Calculated properties

Cd₃Te₂Se [Cm, monoclinic] was studied in PBE+D3(BJ), where its calculated energy band gap equals 0.39 eV. anatase-type SnO₂ [I4₁/amd, tetragonal] was studied in HSE06@PBE, where its calculated energy band gap equals 3.51 eV. Experimentally, SnO2 (P42/mnm) has a band gap of 3.6 eV (n-type). a CoTiSi(1 0 0) slab [Pnma, orthorhombic] (6.1 Å film) was studied in DFT (PBEsol), where its calculated energy band gap equals 0.00 eV. Within HSE06 hybrid DFT, the (010) surface of TaNbAs4 [Cm] (8.4 Å film) is found to have a calculated energy band gap of 0.00 eV.